1. monoclinic CFeLi$_2$NaO$_7$P [P2$_1$, #4]: hybrid DFT (HSE06) theoretical E$_g$ (direct) 4.22 eV
2. monoclinic Cl$_6$NpY [C2, #5]: hybrid DFT (HSE06) theoretical E$_g$ (direct) 3.62 eV
3. monoclinic C$_{11}$H$_{15}$N$_3$O$_3$ [P2$_1$, #4]: hybrid DFT (HSE06) theoretical E$_g$ (direct) 2.81 eV, theoretical E$_g$^SOC 2.79 eV
4. dehydrated natrolite (Al$_2$Na$_2$O$_{10}$Si$_3$) [C2, #5]: DFT (r2SCAN) theoretical E$_g$ (direct) 5.34 eV